First-principles data

Task: estimate the HISS + one-dimensional multiphonon theory with HSE06 coupling result for a rhodium substitutional on gallium (Rh_Ga) in InGaZnO4 (P2/m, #10) (with its cations ordered, net spin 0 μB at charge +2 and 1 μB at charge +1) (remark: from an extrapolated curve; other routes probably dominate; depends on where the coupling is taken; such values missed their lab check badly, and real capture can be far faster).
Answer: direct NMP electron capture cross section, 300 K, charge state +2 3.6e-22 cm²

Q: What does HSE06 + one-dimensional multiphonon theory give for the carbon-hydrogen pair (C_O–H_i) in m-HfO2 (on the O site with 3 Hf neighbours at a mean 2.08 Å, net spin 1 μB at charge +2 and 0 μB at charge +1) (remark: it has rearranged away from the named sites; one charge is never the lowest (negative U); the host also self-traps holes; such values missed their lab check badly, and real capture can be far faster)?
A: The hole trapping cross-section at room temperature, direct multiphonon mechanism, trap charge +1 before capture is 5.8e-22 cm², the hole trapping cross-section at 150 K, direct multiphonon mechanism, trap charge +1 before capture is 1.4e-23 cm², the hole trapping cross-section at 450 K, direct multiphonon mechanism, trap charge +1 before capture is 7.3e-21 cm², the C_p (300 K, direct multiphonon capture, defect charge q = +1 before capture) is 3.8e-15 cm³/s and the E_a of the hole-capture cross-section σ_p(T) around 300 K (initial charge state q = +1) is 0.16 eV.

Task: estimate the r2SCAN + one-dimensional multiphonon theory with HSE06 coupling result for interstitial Mo in 4H-SiC (P63mc) (net spin 3 μB at charge +3 and 2 μB at charge +2) (remark: the spin is unsure; the repulsion is overstated; such values missed their lab check badly, and real capture can be far faster).
Answer: hole trapping cross-section at room temperature, direct multiphonon mechanism, trap charge +2 before capture 2.2e-21 cm²

Q: What does HISS + one-dimensional multiphonon theory with HSE06 coupling give for Pd on Si's site in β-Si3N4 (P63/m) (net spin 2 μB at charge 0 and 3 μB at charge -1) (remark: the spin is unsure; other routes probably dominate; such values missed their lab check badly, and real capture can be far faster)?
A: The hole trapping cross-section at room temperature, direct multiphonon mechanism, trap charge -1 before capture is 2.6e-17 cm².

Q: What does HISS + one-dimensional multiphonon theory with HSE06 coupling give for Cr on Ga's site in wurtzite GaN (P63mc) (net spin 2 μB at charge +1 and 3 μB at charge 0) (remark: such values missed their lab check badly, and real capture can be far faster)?
A: The hole trapping cross-section at room temperature, direct multiphonon mechanism, trap charge 0 before capture is 4.6e-19 cm².